Li2PdSi in P42/mmc by r2SCAN => formation enthalpy -0.5 eV atom⁻¹
BaOs2Si2 (barium osmium silicide) in Fddd, orthorhombic by r2SCAN => calculated Eg 0.0 eV
ZrNb5 intermetallic in P-3m1, trigonal by r2SCAN+rVV10 => formation enthalpy 0.1 eV atom⁻¹
2H-silicon carbide by r2SCAN+rVV10 => crystallographic density Dx 3.23 g/cc, decomposition energy ΔEd (compound minus competing phases) -319 meV atom⁻¹, E_coh 6.58 eV atom⁻¹ [experimental value: density = 3.18 g/cm³ (α (2H), single crystal, whiskers); SiC (zincblende, F-43m): cohesive energy = 6.15 eV per atom]
Te3Se3 in R3 by DD-r2SCANH with spin-orbit coupling => DD-r2SCANH minimum direct gap minus fundamental gap 0.22 eV
trirutile Ta2VO6 by HSE06 => calculated direct band gap 1.63 eV, crystallographic density Dx 8.11 g/cc, decomposition energy ΔEd (compound minus competing phases) -45 meV atom⁻¹
scandium oxyfluoride in P-6m2, hexagonal by HSE06 => calculated direct band gap 5.76 eV
PbTaS3 (lead tantalum sulfide) in Pnma, orthorhombic, start: r²SCAN by G₀W₀@r2SCAN => G0W0 electron lifetime at 2 eV 2.7 fs, electron IMFP at 2 eV (G0W0) 0.5 nm, quasihole lifetime at 2 eV from one-shot GW 7.7 fs, inelastic mean free path (IMFP) of 2 eV holes from G₀W₀ 2.2 nm, electron IMFP at 5 eV (G0W0) 0.5 nm
CoNiBe6 in Fm-3m by r2SCAN => V/N 8 Å³/atom
NdTeF in P4/nmm by HSE06 => crystallographic density Dx 7.22 g/cc, decomposition energy ΔEd (compound minus competing phases) 51 meV atom⁻¹
Li3Ga3Ge (lithium gallium germanide) in P-4m2, tetragonal by r2SCAN => magnetic moment 0.0 Bohr magnetons per atom
LuAlO3 in P63/mmc, (10-11) surface by r2SCAN => specific surface energy 1.4 J/m²
α′-Ag3In in Pm-3m by G₀W₀@r2SCAN => G0W0 electron lifetime at 2 eV 12.9 fs, electron IMFP at 2 eV (G0W0) 16.8 nm, electron IMFP at 5 eV (G0W0) 4.7 nm, quasihole lifetime at 2 eV from one-shot GW 11.9 fs, inelastic mean free path (IMFP) of 2 eV holes from G₀W₀ 10.8 nm
MgZn3Be4Te8 in P-4 by HSE06 => V/N 26 Å³/atom
Mg3AlHfTi3N8 in R-3m, rhombohedral by r2SCAN => lowest plasma frequency ωp along any direction 3.03 eV, largest principal plasma frequency 3.09 eV, a-axis plasma frequency 3.09 eV, ωp (E ∥ b) 3.09 eV, unscreened plasma frequency along c 3.03 eV, root-mean-square Fermi speed ⟨v_F²⟩^(1/2) 4.62 10⁵ m/s
Pb3BiNiNb3O13 in Pc, monoclinic by HSE06 => calculated Eg 2.0 eV
LiC6 in R-3m by r2SCAN => crystallographic density Dx 2.22 g/cc, decomposition energy ΔEd (compound minus competing phases) 5 meV atom⁻¹, E_coh 6.78 eV atom⁻¹, Fermi-level density of states 0.15 per eV per atom
ZnGa2SiAs4 in I-42m, tetragonal, temperature: 300 by r2SCAN => κL along the highest-κ direction at 300 K (r2SCAN, BTE) 25.52 W/m·K, r2SCAN-BTE orientationally averaged lattice thermal conductivity at 300 K in the isotopically pure limit 25.98 W/m·K, four-phonon scattering fraction for heat-carrying modes at 300 K from the Boltzmann transport equation with r2SCAN 9.0 %, phonon mean-free-path at a normalised accumulated thermal conductivity of 0.5 at 300 K (Peierls–Boltzmann equation, r²SCAN) 246.2 nm, a-axis lattice thermal conductivity at 300 K (r2SCAN, phonon BTE) 25.52 W/m·K, lattice contribution to the thermal conductivity along b at 300 K (Boltzmann transport, r2SCAN meta-GGA) 25.52 W/m·K
GdMnCoCu3 intermetallic in Amm2, orthorhombic by r2SCAN => crystallographic density Dx 8.52 g/cc, decomposition energy ΔEd (compound minus competing phases) 80 meV atom⁻¹, E_coh 4.05 eV atom⁻¹, Fermi-level density of states 0.56 per eV per atom
MgP2 (magnesium phosphide) in Pna2_1, orthorhombic by r2SCAN => calculated Eg 1.6 eV
silica in R32, rhombohedral, temperature: 600 by Boltzmann equation in r2SCAN => r²SCAN-calculated mean κph at 600 K 2.4 W/m·K, 600 K lattice thermal conductivity (LTC) in the lowest-κ direction from r2SCAN Boltzmann transport calculations 1.71 W/m·K, ratio of maximum to minimum directional lattice thermal conductivity at 600 K from the Boltzmann transport equation with the r2SCAN functional 2.27, mean relative phonon linewidth at 600 K (BTE, r2SCAN) 6.90 %, wave-like tunneling fraction of the lattice thermal conductivity at 600 K from the Boltzmann transport equation with r2SCAN 28.00 %
Zn2PdO3 in P-4m2, temperature: 300 by Boltzmann equation in PET-MAD, on a structure that the potential relaxed and DFT didn't => average lattice thermal conductivity at 300 K from the Boltzmann transport equation with a machine-learned potential 29.57 W/m·K, highest principal lattice thermal conductivity at 300 K from the Peierls–Boltzmann equation with a machine-learned force field 34.17 W/m·K, lowest directional lattice thermal conductivity at 300 K from the Boltzmann transport equation with a machine-learning interatomic potential 20.38 W/m·K, max-to-min anisotropy ratio of the phonon thermal conductivity at 300 K from BTE calculations with a machine-learned force field 1.68, MLIP-BTE average κ_lat at 300 K with no isotope scattering 32.29 W/m·K, average fractional linewidth Γ/ω at T = 300 K from the phonon BTE with an ML potential 0.59 %
LuV(BO3)2 in R-3, rhombohedral, temperature: 300, grain: 50 by Boltzmann equation in PET-OMat, on a structure that the potential relaxed and DFT didn't => average fractional linewidth Γ/ω at T = 300 K from the phonon BTE with an ML potential 1.44 %, coherence fraction κC/κL at 300 K (MLIP, BTE) 4.13 %, fraction of the scattering of heat-carrying phonons arising from four-phonon (4ph) processes at 300 K in a Boltzmann transport calculation with a machine learning interatomic potential (MLIP) 3.8 %, phonon mean free path at which the normalized cumulative κL reaches 0.5 (BTE with an MLFF, T = 300 K) 50.8 nm
samarium(III) telluride in Pnma, orthorhombic by r2SCAN => EPC constant λ at an n-type doping level of 0.1 electrons/atom (r2SCAN) 0.32, r2SCAN logarithmically averaged phonon energy ħω_log with 0.1 added electrons per atom 10.5 meV, superconducting Tc from an anisotropic r2SCAN calculation with 0.1 extra electrons/atom 0.1 K, r2SCAN-calculated critical temperature for superconductivity at an electron doping level of 0.1 per atom 0.0 K
Sc4CON2 in P4/mmm, tetragonal, spin-orbit: if heavy by anisotropic Eliashberg theory in r2SCAN => anisotropic Eliashberg Tc (r2SCAN, with any spin-orbit correction) 0.7 K
Cs3AuSi4 (cesium gold silicide) in Pmmn, orthorhombic, temperature: 300 by r2SCAN => lattice thermal conductivity κL in the c direction at 300 K from the phonon BTE with the r2SCAN functional 0.68 W/m·K
(10-14)-oriented Be10O7N2 surface in R3m, rhombohedral by r2SCAN => specific surface energy 1.8 J/m²
NaZnAsS4 in I-4 by r2SCAN+rVV10 => magnetic moment 0.0 Bohr magnetons per atom
CuZnAuSiTe4 in I-4, tetragonal, temperature: 300 by Boltzmann equation in r2SCAN => direction-averaged lattice contribution to the thermal conductivity at 300 K from Boltzmann transport theory at the r2SCAN level 1.42 W/m·K, 300 K lattice thermal conductivity (LTC) in the lowest-κ direction from r2SCAN Boltzmann transport calculations 1.19 W/m·K, ratio of maximum to minimum directional lattice thermal conductivity at 300 K from the Boltzmann transport equation with the r2SCAN functional 1.29, mean relative phonon linewidth at 300 K (BTE, r2SCAN) 4.13 %, wave-like tunneling fraction of the lattice thermal conductivity at 300 K from the Boltzmann transport equation with r2SCAN 7.23 %
neodymium aluminate in R-3c, rhombohedral by HSE06 (remark: 4f levels left out) => calculated direct band gap 5.80 eV
antimony pentoxide in C2/c, monoclinic by HSE06 => calculated Eg 2.3 eV [experimental value: Sb2O5 (phase not stated): band gap = 3.0 eV (anodic passive film on the metal)]
ScCd2 intermetallic in P6_222, hexagonal by r2SCAN => hyperbolic bandwidth 0.00 eV, CIE 1976 a,b chroma 6, L* 82, CIELAB red–green component 3, CIE 1976 colour parameter b* 6, minimum plasma energy over polarizations 3.11 eV